| formula | symmetry | case | theory | remark | result |
|---|---|---|---|---|---|
| reaction O2* → 2 O* on Ru(0001) precovered with 1.3 chd per nm² | - | 1.59 nm² cell, chd: 1,3-cyclohexadiene | harmonic transition-state theory on rev-vdW-DF2 | this method missed its lab check on clean surfaces' barriers; an adsorbed state may be short-lived; the search may have missed a lower arrangement of the layer; the saddle is mainly another motion than the bond's breaking | log10(kf/s⁻¹) at 200 °C 12.6; log10(kf/s⁻¹) at 300 °C 12.6; log10(kf/s⁻¹) at 400 °C 12.6 |
| gas-phase dissociative electron attachment e⁻ + Ga(dmae) → Ga + dmae⁻ | - | dmae: 2-dimethylaminoethoxo | CCSD(T)//ωB97X-D3(BJ) | not checked against measurements | thermochemical threshold at 0 K 2.72 eV |
| slab model of the orthorhombic Pca21 ZrO₂ (111) surface (free-standing, 5 cation layers) | - | polar along c, added NH₂⁻/H⁺ ion pairs at 1 per 46 Å² cell, anion on the positive face and cation on the negative | one-shot HSE06 on r2SCAN+rVV10 orbitals and geometries | this method missed its lab check; sensitive to the arrangement of H; the k-mesh can miss a band edge | ionisation energy I from bulk Ev at the surface with positive bound charge 7.27 eV; bulk-based ionization potential (IP) of the negative polar face 7.21 eV |
| zinc-blende Ge₀.₅Si₀.₅ | - | substitutional magnesium impurity at the silicon site, ordered cell, defect charge -2, defect density 1e20 cm⁻³, scattering by free carriers not included | PBEsol (partly with r2SCAN force constants) + T-matrix and Boltzmann transport | the same calculation in r2SCAN missed its lab check on dopants that give free carriers; the change in the bonds probably reaches beyond the atoms calculated; the real, disordered material conducts heat much less well | average phonon-defect scattering rate at 0.5 THz 0.050 ns⁻¹; average phonon-defect scattering rate at 1 THz 0.96 ns⁻¹; average phonon-defect scattering rate at 1.5 THz 9.7 ns⁻¹; average phonon-defect scattering rate at 2 THz 190 ns⁻¹; average phonon-defect scattering rate at 3 THz 91 ns⁻¹; average phonon-defect scattering rate at 4 THz 72 ns⁻¹ |
| calcium- and hafnium-codoped wurtzite AlN, with 8.33% and 8.33% of cation sites occupied, respectively | - | (0001) growth plane, -2% biaxial strain, one quasi-random Al₄₀Ca₄Hf₄N₄₈ simulation cell, free of domain walls | r²SCAN | not checked against measurements | elastic constant C11 355 GPa; elastic constant C12 158 GPa; elastic constant C13 120 GPa; elastic constant C33 338 GPa; elastic constant C44 91 GPa |
| α-quartz SiO2 | P3221 | Bi on Si's site, net spin 0 μB at charge +1 and 1 μB at charge 0 | DD-r2SCAN | - | charge-state transition level (1+/0) referenced to the VBM 3.78 eV; charge-state transition level (1+/0) under the CBM 6.80 eV |
| Pt(111) with adsorbed CH₃CH₂I | - | - | optB88-vdW//rev-vdW-DF2 | the same calculation in rev-vdW-DF2 missed its lab check on binding energies | free energy of adsorption with harmonic vibrational contributions at 200 °C and 10 Pa 0.03 eV; free energy of adsorption with harmonic vibrational contributions at 300 °C and 10 Pa 0.27 eV; free energy of adsorption with harmonic vibrational contributions at 400 °C and 10 Pa 0.51 eV |
| Co(CO)3(NO) adsorbed on amorphous Al2O3 with 7.2 OH per nm² | - | coverage 0.90 per nm², intact | ωB97M-V//r2SCAN+rVV10 | not checked against measurements; one small patch, and a learned potential made the glass; the surface is metastable, as it has a lower form | Ead (negative values indicate attraction to the surface) -0.69 eV |
| α-arsenic triselenide | - | substitutional carbon impurity at the arsenic site, occupying 4e with 3 Se neighbours at an average 2.42 Å | G0W0@r2SCAN + r2SCAN+rVV10 relaxation energies | not converged with the cell's size; not checked against measurements | charge-state transition level (1+/0) referenced to the VBM 0.69 eV; charge-state transition level (0/1−) referenced to the VBM 1.53 eV |
| Al-substituted polar orthorhombic HfO₂ with Al on 6.25% of cation sites and 1.56% of the O sites vacant to compensate it | - | film orientation (001), biaxial strain +1%, one Hf₃₀Al₂O₆₃ SQS, switching path: uniform, via Pbcm, oxygen through the cation planes | LDA | not checked against measurements | barrier height for polarization switching 156.2 meV per formula unit; relative energy of the reversed state (initial state = 0, dopants not redistributed) 12.2 meV per formula unit; ½ΔP on switching, c-axis component 71.4 μC/cm² |
| Mo₂GaC MAX phase | P6₃/mmc | crystal structure from r2SCAN | r2SCAN+SOC | - | mean Fermi velocity vF 5.12 ×10⁵ m/s |
| clean Cu(111) | - | O atom (bonded to C, and to Cu of the surface) of intact adsorbed acetic acid, θ = 1.14 nm⁻² | PBEsol ΔSCF on r2SCAN+rVV10 geometries | not checked against measurements | O 1s BE shift (after adding the work function of the surface without adsorbates, reference: O attached to C in AcOH vapor) -1.17 eV |
| Ta((CH₃)₃CN)* → Ta* + (CH₃)₃CN* on the Si-terminated TaSi₂(10-12) surface | - | - | RPBE//rev-vdW-DF2 | this method puts whole depositions too far uphill | reaction energy E_rxn, non-interacting separate adsorbates 0.83 eV |
| orthorhombic Pca2_1 Hf₀.₅Zr₀.₅O₂ with Al and Ce on 6.25% and 3.12% of the cation sites and compensating V_O on 1.56% of the O sites | - | 0 GPa, one Zr₁₅Hf₁₄Al₂CeO₆₃ quasirandom supercell, spatially uniform +P to −P switching, tetragonal pathway | r2SCAN+rVV10 | the tetragonal structure is distorted | volume per cation at the transition state 33.66 Å3; calculated E_gap (at the transition state) 2.21 eV |
| amorphous 2:1:2 indium-gallium-zinc oxide | - | Zn atom (neighbours O at 1.89, 2.00, 2.01 and 2.13 Å; nearest metal Zn at 2.99 Å; 3.56 Å from the defect) at interstitial H (charge +1; as a hydroxyl; nearest metals Ga at 2.3 Å, Zn at 2.5 Å, In at 2.5 Å, Ga at 2.6 Å and Zn at 2.9 Å) | r²SCAN | such values missed their lab check; a learned potential made the glass | C_Q (e²qQ/h) of ⁶⁷Zn 26.8 MHz; quadrupole asymmetry parameter η 0.36 |
| interfacial Zn in the Ru(0001)/Ti-TiN(111) coincidence interface (Ti-terminated TiN) | - | area per solute 1.01 nm², supercell with 16:13 surface cells, rotation angle 13.9°, in-plane strains in TiN of 0.3% and 0.3% | r²SCAN | this method missed its lab check; an idealized interface, with no sites tried inside the TiN; the conductor would break within itself first | Rice-Wang change in cleavage work per impurity atom (negative when embrittling), impurity left on the TiN side of the cleaved interface -0.21 eV; ΔW_sep/A, solute on the TiN fracture surface -0.03 J m-2 |
| La₃Sn₄ | Cmcm | r²SCAN geometry, a < b < c setting | PBEsol | - | mean Fermi velocity vF 3.84 ×10⁵ m/s |
| a parallel bilayer of HfS2 on H-MoTe2 in AbA BcA stacking | - | sites lettered from the bottom, anions in capitals, strained to a common lattice | optB86b-vdW | not checked against measurements; rough, as the gap is nearly or fully closed; sensitive to the choice of valence shells | vertical distance between the nearest atomic planes of adjacent layers 3.166 Å |
| pair of neutral Ar and Re atoms in vacuum | - | ΔE = E_pair − ΣE_atom, lowest electronic state identified | scalar-relativistic r2SCAN | not checked against measurements; lacks spin-orbit coupling, which matters here | interatomic potential energy U(r) at r = 1.6 Å 12.35 eV; interatomic potential energy U(r) at r = 1.8 Å 6.183 eV; interatomic potential energy U(r) at r = 2 Å 3.118 eV; interatomic potential energy U(r) at r = 2.2 Å 1.651 eV; interatomic potential energy U(r) at r = 2.4 Å 0.931 eV; interatomic potential energy U(r) at r = 2.6 Å 0.546 eV |
| rutile TiO2 with 1 N for O and 1 interstitial H in 8 formula units | - | lowest arrangement found, stress-free, space group Cm, the ideal rutile cell's axes a ≤ b | PBEsol | not checked against measurements; the cell is polar, so this may be a frozen ferroelectric's response; its symmetry isn't settled; undoped rutile TiO2 comes out much too soft; includes local shifts around the defects | ionic polarization P_ion (nominal charges) 17.3 μC/cm² |
| pair of neutral Na and Kr atoms in vacuum | - | putative electronic ground state | scalar-relativistic r2SCAN | - | HOMO energy at 0.2 Å -4.63 eV; HOMO energy at 0.25 Å -4.09 eV; HOMO energy at 0.3 Å -2.99 eV; HOMO energy at 0.35 Å -3.91 eV; HOMO energy at 0.4 Å -3.32 eV; HOMO energy at 0.45 Å -2.96 eV |
| N dangling bond (backed by two Si) near the interface of nitrided SiO2 on Si0.75Ge0.25(110) strained to Si | - | 0.3 Å into the amorphous SiO2 from interface 2, total charge 0, reaction: N• + H2 → N-H + H | r2SCAN+rVV10 | one path at one site in one model; the released atom ends up bonded, not free; not checked against measurements | reverse barrier 1.48 eV |
| the transition state of the gas-phase protolysis ZrCl4 + H2O2 → Zr(OOH)Cl3 + HCl | - | singlet path | ωB97X-D3(BJ) | - | r_Zr–Cl (breaking bond) 2.72 Å; Zr–Cl Mayer BO (bond being broken) 0.47; r_H–O (breaking bond) 1.41 Å; H–O Mayer BO (bond being broken) 0.25; Zr···O separation in the nascent bond 2.15 Å; Mayer bond order (MBO) of the Zr–O bond being formed 0.88 |
| gaseous AlMe2(OAc) | - | name: (acetato)dimethylaluminium | ωB97M-V//ωB97X-D3(BJ) | - | change in cation energy upon geometry optimization from the neutral structure -0.81 eV |
| reaction Mo(CH2CHCH2)Cp(CO)2* + O* → Mo(cyclo[CCHCHCHCH])(CH2CHCH2)(CO)2* + OH* on Mo(110) | - | - | RPBE//rev-vdW-DF2 | - | Ea relative to separately adsorbed reactants 1.94 eV |
| gas-phase dissociative ionization e⁻ + Si(OMe)(OEt) → Si(OEt) + OCH3⁺ (rearranged) + 2 e⁻ | - | - | ωB97M-V//ωB97X-D3(BJ) | not checked against measurements | thermochemical threshold at 0 K 11.96 eV |
| InGaZnO₄ in the amorphous phase | - | O atom (bonded to 2 In, 1 Ga and 1 Zn; 3.70 Å from the defect) at interstitial H (charge +1; as a hydroxyl; nearest metals Zn at 2.5 Å, Zn at 2.5 Å, In at 2.6 Å, In at 2.8 Å and In at 3.1 Å) | LAK on r2SCAN geometries | such values missed their lab check; a learned potential made the glass; includes a lasting rearrangement of the glass | oxygen-17 quadrupolar coupling C_Q 1.74 MHz |
| gas-phase reaction ZnH(SiMe3) → ZnH + SiMe3 | - | - | a collision-limit estimate on ωB97M(2)//PBE0-D3(BJ) | not checked against measurements | log10 of the upper limit to the high-pressure-limit rate constant (s⁻¹) at 200 °C -13.6; log10 of the upper limit to the high-pressure-limit rate constant (s⁻¹) at 300 °C -8.2; log10 of the upper limit to the high-pressure-limit rate constant (s⁻¹) at 400 °C -4.3 |
| gaseous As4 | - | name: tetraarsenic | binary-encounter-Bethe (BEB) theory on Hartree-Fock orbitals with an ωB97M-V threshold | not checked against measurements | total electron-impact ionization cross section at 10 eV 0.796 Å²; total electron-impact ionization cross section at 12 eV 3.26 Å²; total electron-impact ionization cross section at 15 eV 6.70 Å²; total electron-impact ionization cross section at 20 eV 10.6 Å²; total electron-impact ionization cross section at 30 eV 15.0 Å²; total electron-impact ionization cross section at 50 eV 16.9 Å² |
| GaEt3 adsorbed on bare cubic TaN(100), distorted | - | molecular adsorption, coverage 0.65 nm⁻² | r2SCAN+rVV10 | this method missed its lab check; the thin slab distorts; the surface is metastable, as it has a lower form | Ead (negative values indicate attraction to the surface) -1.96 eV |
| MoF₅ on the Si-terminated (110) surface of Mo₅Si₃ | - | - | rev-vdW-DF2 | this method missed its lab check; some starts fell apart, so it may be short-lived | adsorption energy, with more negative values meaning stronger binding -2.60 eV; formation energy E_f with respect to solid molybdenum and gaseous HF and H₂ -3.22 eV |
| [Ni(P₂O₇)(H₂O)₄]2- (solvent: water) | - | octahedral, triplet, ligand bound by 2 phosphoryl O; ligand, in any protonation state: pyrophosphate | B3LYP-D4/C-PCM with 12 explicit outer waters | - | average distance from nickel to the bound phosphoryl oxygen 2.067 Å; ⟨r(Ni–OH2)⟩ 2.114 Å; total number of HBs donated to the outer solvating waters 3; number of H-bonds accepted from outer-shell waters 12 |